Simulation summary

Compound & Space group & Functional & Result \\
\hline
rhombohedral Na$_2$TlPbCl$_6$ & R3 & r2SCAN+rVV10 & Cl 3p PDOS per atom integrated over occupied states 5.5; centre of gravity of the occupied Cl 3p states with respect to the top of the valence band -2.56 eV \\
monoclinic La$_6$Rh$_2$In & C2/m & r²SCAN & In 5s PDOS per atom integrated over occupied states 1.3; In 5s-band center vs. E$_F$ (occupied states) -5.22 eV; In 5p PDOS per atom integrated over occupied states 2.2; In 5p-band center vs. E$_F$ (occupied states) -1.14 eV \\
tetragonal BaIr$_2$GaP & I4mm & r²SCAN & Ba 5p PDOS per atom integrated over occupied states 6.0; Ba 5p-band center vs. E$_F$ (occupied states) -13.85 eV; Ir 5d PDOS per atom integrated over occupied states 8.0; Ir 5d-band center vs. E$_F$ (occupied states) -3.25 eV; Ga 4s PDOS per atom integrated over occupied states 1.5; Ga 4s-band center vs. E$_F$ (occupied states) -6.55 eV \\
Sr2ZrPd3As4 & P-4m2 & r²SCAN & Zr 4d PDOS per atom integrated over occupied states 3.1; Zr 4d-band center vs. E$_F$ (occupied states) -2.80 eV; Pd 4d PDOS per atom integrated over occupied states 9.3; Pd 4d-band center vs. E$_F$ (occupied states) -3.48 eV; As 4s PDOS per atom integrated over occupied states 1.7; As 4s-band center vs. E$_F$ (occupied states) -11.54 eV \\
ScMg2Ni & Cmcm & r²SCAN & Sc 3d PDOS per atom integrated over occupied states 2.1; Sc 3d-band center vs. E$_F$ (occupied states) -1.56 eV; Ni 3d PDOS per atom integrated over occupied states 9.0; Ni 3d-band center vs. E$_F$ (occupied states) -1.90 eV \\
triclinic MoSe$_4$Br & P-1 & r2SCAN+rVV10 & Mo 4d PDOS per atom integrated over occupied states 5.1; Se 4p PDOS per atom integrated over occupied states 4.0; centre of gravity of the occupied Se 4p states with respect to the top of the valence band -3.14 eV; Br 4p PDOS per atom integrated over occupied states 5.4; centre of gravity of the occupied Br 4p states with respect to the top of the valence band -1.41 eV \\
rhombohedral Na$_4$Cd$_3$PaO$_8$ & R-3m & r²SCAN & Cd 4d PDOS per atom integrated over occupied states 9.9; Cd 4d-band center vs. E$_F$ (occupied states) -6.58 eV; Pa 6d PDOS per atom integrated over occupied states 1.7; Pa 6d-band center vs. E$_F$ (occupied states) -3.21 eV; Pa 5f PDOS per atom integrated over occupied states 1.6; Pa 5f-band center vs. E$_F$ (occupied states) -1.60 eV \\
cubic Cs$_2$YAgAt$_6$ & Fm-3m & r2SCAN+rVV10 & At 6p PDOS per atom integrated over occupied states 5.5; centre of gravity of the occupied At 6p states with respect to the top of the valence band -1.39 eV \\
cubic Sc$_6$Ga$_2$CN & Fm-3m & r²SCAN & C 2p PDOS per atom integrated over occupied states 3.5; C 2p-band center vs. E$_F$ (occupied states) -2.83 eV; N 2p PDOS per atom integrated over occupied states 4.3; N 2p-band center vs. E$_F$ (occupied states) -4.52 eV \\
orthorhombic SrLaAuSi$_3$ & Fmmm & r²SCAN & La 5d PDOS per atom integrated over occupied states 2.2; La 5d-band center vs. E$_F$ (occupied states) -2.30 eV; La 4f PDOS per atom integrated over occupied states 0.1; La 4f-band center vs. E$_F$ (occupied states) -2.30 eV; Au 5d PDOS per atom integrated over occupied states 9.5; Au 5d-band center vs. E$_F$ (occupied states) -5.64 eV \\
orthorhombic VMo$_2$B$_2$ & Cmmm & r²SCAN & V 3d PDOS per atom integrated over occupied states 3.8; V 3d-band center vs. E$_F$ (occupied states) -2.22 eV; Mo 4d PDOS per atom integrated over occupied states 5.2; Mo 4d-band center vs. E$_F$ (occupied states) -3.51 eV; B 2p PDOS per atom integrated over occupied states 2.5; B 2p-band center vs. E$_F$ (occupied states) -5.33 eV \\
tetragonal Ca$_2$Pt$_4$SnSb$_3$ & P-4m2 & r²SCAN & Sb 5s PDOS per atom integrated over occupied states 1.7; Sb 5s-band center vs. E$_F$ (occupied states) -10.23 eV; Sb 5p PDOS per atom integrated over occupied states 3.6; Sb 5p-band center vs. E$_F$ (occupied states) -4.10 eV \\
monoclinic Ba$_2$AuSn$_2$ & C2/m & r²SCAN & Ba 5p PDOS per atom integrated over occupied states 6.0; Ba 5p-band center vs. E$_F$ (occupied states) -13.82 eV; Au 5d PDOS per atom integrated over occupied states 9.7; Au 5d-band center vs. E$_F$ (occupied states) -4.36 eV; Sn 5s PDOS per atom integrated over occupied states 1.6; Sn 5s-band center vs. E$_F$ (occupied states) -6.93 eV \\
Ba2CuAu6Sn & C2/m & r²SCAN & Ba 5p PDOS per atom integrated over occupied states 6.0; Ba 5p-band center vs. E$_F$ (occupied states) -14.18 eV; Cu 3d PDOS per atom integrated over occupied states 9.8; Cu 3d-band center vs. E$_F$ (occupied states) -2.70 eV; Au 5d PDOS per atom integrated over occupied states 9.8; Au 5d-band center vs. E$_F$ (occupied states) -4.53 eV \\
monoclinic Zr$_4$NbAl$_3$ & C2/m & r²SCAN & Zr 4d PDOS per atom integrated over occupied states 3.1; Zr 4d-band center vs. E$_F$ (occupied states) -1.48 eV; Nb 4d PDOS per atom integrated over occupied states 4.3; Nb 4d-band center vs. E$_F$ (occupied states) -1.39 eV; Al 3p PDOS per atom integrated over occupied states 2.3; Al 3p-band center vs. E$_F$ (occupied states) -2.02 eV \\
Sr3GeO & Imma & r2SCAN+rVV10 & Ge 4s PDOS per atom integrated over occupied states 1.7; centre of gravity of the occupied Ge 4s states with respect to the top of the valence band -7.43 eV; Ge 4p PDOS per atom integrated over occupied states 4.4; centre of gravity of the occupied Ge 4p states with respect to the top of the valence band -1.22 eV; O 2p PDOS per atom integrated over occupied states 5.4; centre of gravity of the occupied O 2p states with respect to the top of the valence band -4.33 eV \\
tetragonal Rh$_2$CoGa & P4/mmm & r²SCAN & Rh 4d PDOS per atom integrated over occupied states 8.4; Rh 4d-band center vs. E$_F$ (occupied states) -2.97 eV; Co 3d PDOS per atom integrated over occupied states 7.5; Co 3d-band center vs. E$_F$ (occupied states) -3.42 eV; Ga 4s PDOS per atom integrated over occupied states 1.1; Ga 4s-band center vs. E$_F$ (occupied states) -7.83 eV \\
orthorhombic CsRbInBr$_3$ & Cmmm & r2SCAN+rVV10 & In 5p PDOS per atom integrated over occupied states 1.1; Br 4p PDOS per atom integrated over occupied states 5.6; centre of gravity of the occupied Br 4p states with respect to the top of the valence band -3.25 eV \\
Sr2In3Ge & Pmm2 & r²SCAN & In 5s PDOS per atom integrated over occupied states 1.1; In 5s-band center vs. E$_F$ (occupied states) -6.15 eV; In 5p PDOS per atom integrated over occupied states 2.6; In 5p-band center vs. E$_F$ (occupied states) -2.36 eV; Ge 4s PDOS per atom integrated over occupied states 1.4; Ge 4s-band center vs. E$_F$ (occupied states) -8.75 eV \\
orthorhombic Ho$_2$NiGe$_6$ & Amm2 & r²SCAN & Ho 5d PDOS per atom integrated over occupied states 2.3; Ho 5d-band center vs. E$_F$ (occupied states) -2.93 eV; Ni 3d PDOS per atom integrated over occupied states 8.9; Ni 3d-band center vs. E$_F$ (occupied states) -2.53 eV; Ge 4s PDOS per atom integrated over occupied states 1.4; Ge 4s-band center vs. E$_F$ (occupied states) -8.76 eV \\
monoclinic Ag$_2$MnCr$_2$S$_6$ & C2/m & r²SCAN & S 3p PDOS per atom integrated over occupied states 4.7; centre of gravity of the occupied S 3p states with respect to the top of the valence band -3.13 eV \\
Mg2GeS4 & Pnma & r²SCAN & Ge 4s PDOS per atom integrated over occupied states 1.2; centre of gravity of the occupied Ge 4s states with respect to the top of the valence band -9.81 eV; Ge 4p PDOS per atom integrated over occupied states 2.2; S 3p PDOS per atom integrated over occupied states 5.0; centre of gravity of the occupied S 3p states with respect to the top of the valence band -1.97 eV \\
rhombohedral Cs$_2$YHg$_3$F$_{12}$ & R-3m & r²SCAN & Cs 5p PDOS per atom integrated over occupied states 6.0; Cs 5p-band center vs. E$_F$ (occupied states) -6.06 eV; Y 4d PDOS per atom integrated over occupied states 1.0; Y 4d-band center vs. E$_F$ (occupied states) -2.84 eV; Hg 5d PDOS per atom integrated over occupied states 9.8; Hg 5d-band center vs. E$_F$ (occupied states) -4.37 eV \\
trigonal CoTiWO$_6$ & P-31c & r2SCAN+U & O 2p PDOS per atom integrated over occupied states 4.9; centre of gravity of the occupied O 2p states with respect to the top of the valence band -2.93 eV \\
orthorhombic Ti$_3$MoIn$_2$ & Cmmm & r²SCAN & In 5p PDOS per atom integrated over occupied states 2.5; In 5p-band center vs. E$_F$ (occupied states) -3.00 eV \\
monoclinic Rb$_3$Y$_2$SbTe$_6$ & C2/m & r2SCAN+rVV10 & Te 5s PDOS per atom integrated over occupied states 1.8; centre of gravity of the occupied Te 5s states with respect to the top of the valence band -10.11 eV; Te 5p PDOS per atom integrated over occupied states 4.8; centre of gravity of the occupied Te 5p states with respect to the top of the valence band -1.55 eV \\
monoclinic Mo$_2$Cr$_4$Ge$_3$C$_3$ & C2/c & r²SCAN & Ge 4p PDOS per atom integrated over occupied states 2.8; Ge 4p-band center vs. E$_F$ (occupied states) -3.86 eV; C 2p PDOS per atom integrated over occupied states 3.2; C 2p-band center vs. E$_F$ (occupied states) -4.79 eV \\
rhombohedral Sc$_4$Pt$_2$Ga & R-3m & r²SCAN & Ga 4p PDOS per atom integrated over occupied states 2.7; Ga 4p-band center vs. E$_F$ (occupied states) -2.61 eV \\
Y2RhIr3Si4 & P-4m2 & r²SCAN & Y 4d PDOS per atom integrated over occupied states 2.1; Y 4d-band center vs. E$_F$ (occupied states) -3.17 eV; Rh 4d PDOS per atom integrated over occupied states 8.4; Rh 4d-band center vs. E$_F$ (occupied states) -3.58 eV; Ir 5d PDOS per atom integrated over occupied states 8.1; Ir 5d-band center vs. E$_F$ (occupied states) -3.85 eV \\
hexagonal RbCuTe & P-6m2 & r2SCAN+rVV10 & Te 5p PDOS per atom integrated over occupied states 5.0; centre of gravity of the occupied Te 5p states with respect to the top of the valence band -3.06 eV \\
monoclinic ZnIn$_2$Ga$_3$ & Cm & r²SCAN & Ga 4s PDOS per atom integrated over occupied states 1.2; Ga 4s-band center vs. E$_F$ (occupied states) -5.77 eV; Ga 4p PDOS per atom integrated over occupied states 2.1; Ga 4p-band center vs. E$_F$ (occupied states) -3.76 eV \\
orthorhombic Te$_2$Br & Pnma & r2SCAN+rVV10 & Te 5s PDOS per atom integrated over occupied states 1.9; centre of gravity of the occupied Te 5s states with respect to the top of the valence band -11.48 eV; Te 5p PDOS per atom integrated over occupied states 3.8; centre of gravity of the occupied Te 5p states with respect to the top of the valence band -3.33 eV; Br 4p PDOS per atom integrated over occupied states 5.4; centre of gravity of the occupied Br 4p states with respect to the top of the valence band -2.69 eV \\